Calculated properties

With MACE-MPA-0 (machine-learned potential), we obtain for ordered Sn0.5Si0.375Ge0.125 (space group P3m1, #156) a speed of sound (longitudinal, polycrystalline) of 4.223 km s⁻¹, a transverse sound velocity vt of the polycrystalline aggregate of 2.133 km s⁻¹ and a Debye temperature from elastic wave velocities of 235.4 K.

Calculations on ordered AlP0.8Sb0.2 (space group Imm2, #44) with DFT (PBEsol) yield a speed of sound (longitudinal, polycrystalline) of 6.811 km s⁻¹, a transverse sound velocity vt of the polycrystalline aggregate of 3.797 km s⁻¹ and a Debye temperature from elastic wave velocities of 449.4 K.

When Fe (bcc, Im-3m) is measured, the longitudinal speed of sound is 5800 m/s. When Fe (cubic) is measured, the transverse speed of sound is 3.23 km/s (0 K). When Fe (phase not stated) is measured, the Debye temperature is 470 K (low-temperature limit, approximate). Calculations on Fe (space group Fm-3m, #225) with EAM (force field) yield a speed of sound (longitudinal, polycrystalline) of 2.998 km s⁻¹, a transverse sound velocity vt of the polycrystalline aggregate of 1.277 km s⁻¹ and a Debye temperature from elastic wave velocities of 186.4 K.

Calculations on LiLuSeS (space group P1, #1) with DFT (PBEsol) yield a speed of sound (longitudinal, polycrystalline) of 3.950 km s⁻¹, a transverse sound velocity vt of the polycrystalline aggregate of 2.334 km s⁻¹ and a Debye temperature from elastic wave velocities of 283.5 K.

With PET-MAD-S 1.6 (machine-learned potential), we obtain for In2Ga3AlP4Sb2 (space group Cm, #8) a speed of sound (longitudinal, polycrystalline) of 4.809 km s⁻¹, a transverse sound velocity vt of the polycrystalline aggregate of 2.723 km s⁻¹ and a Debye temperature from elastic wave velocities of 309.1 K.

With DFT (PBEsol), we obtain for yttrium scandium indium nitride (Y3Sc2InN6) (space group Pmm2, #25) a speed of sound (longitudinal, polycrystalline) of 7.623 km s⁻¹, a transverse sound velocity vt of the polycrystalline aggregate of 4.524 km s⁻¹ and a Debye temperature from elastic wave velocities of 634.3 K.

With DFT (r2SCAN), we obtain for the V-Mo-Ru compound VMo3Ru12 (space group Imm2, #44) a speed of sound (longitudinal, polycrystalline) of 6.738 km s⁻¹, a transverse sound velocity vt of the polycrystalline aggregate of 3.712 km s⁻¹ and a Debye temperature from elastic wave velocities of 513.0 K.

With MACE-MPA-0 (machine-learned potential), we obtain for K2YO6I (space group Fm-3m, #225) a speed of sound (longitudinal, polycrystalline) of 6.710 km s⁻¹, a transverse sound velocity vt of the polycrystalline aggregate of 3.892 km s⁻¹ and a Debye temperature from elastic wave velocities of 526.1 K.

Calculations on the Y-Mg-Zn-Ga compound Y6Mg3ZnGa2 (space group Cm, #8) with DFT (PBEsol) yield a speed of sound (longitudinal, polycrystalline) of 4.547 km s⁻¹, a transverse sound velocity vt of the polycrystalline aggregate of 2.560 km s⁻¹ and a Debye temperature from elastic wave velocities of 294.5 K.

With HISS, we obtain for Sc2Rh4ZnAgB (space group I4mm, #107) a speed of sound (longitudinal, polycrystalline) of 5.278 km s⁻¹, a transverse sound velocity vt of the polycrystalline aggregate of 2.557 km s⁻¹ and a Debye temperature from elastic wave velocities of 351.6 K.

Calculations on the Pd-Ni compound Pd2Ni (space group I4/mmm, #139) with DFT (PBEsol) yield a speed of sound (longitudinal, polycrystalline) of 5.209 km s⁻¹, a transverse sound velocity vt of the polycrystalline aggregate of 2.584 km s⁻¹ and a Debye temperature from elastic wave velocities of 364.6 K.

Calculations on Cs2Ti2Te3Se (space group P1, #1) with DFT (PBEsol) yield a speed of sound (longitudinal, polycrystalline) of 2.178 km s⁻¹, a transverse sound velocity vt of the polycrystalline aggregate of 1.164 km s⁻¹ and a Debye temperature from elastic wave velocities of 114.6 K.

Calculations on In3Bi3Te2Se4 (space group P1, #1) with DFT (r2SCAN) yield a speed of sound (longitudinal, polycrystalline) of 2.232 km s⁻¹, a transverse sound velocity vt of the polycrystalline aggregate of 1.158 km s⁻¹ and a Debye temperature from elastic wave velocities of 121.0 K.

Calculations on the Ti-Fe-Pt compound TiFePt2 (space group I4/mmm, #139) with DFT (PBEsol) yield a speed of sound (longitudinal, polycrystalline) of 5.197 km s⁻¹, a transverse sound velocity vt of the polycrystalline aggregate of 2.887 km s⁻¹ and a Debye temperature from elastic wave velocities of 397.0 K.

With DFT (PBEsol), we obtain for the Co-Pd-Ni compound CoPdNi3 (space group Cm, #8) a speed of sound (longitudinal, polycrystalline) of 5.924 km s⁻¹, a transverse sound velocity vt of the polycrystalline aggregate of 3.104 km s⁻¹ and a Debye temperature from elastic wave velocities of 460.1 K.

In the lab, H4NCl (CsCl type, Pm-3m) shows a Debye temperature of 268 K (298 K, diffraction, X-ray Debye-Waller factors). With vdW-DF3-opt2, we obtain for H4NCl (space group P-43m) a speed of sound (longitudinal, polycrystalline) of 5.520 km s⁻¹, a transverse sound velocity vt of the polycrystalline aggregate of 3.107 km s⁻¹ and a Debye temperature from elastic wave velocities of 492.0 K.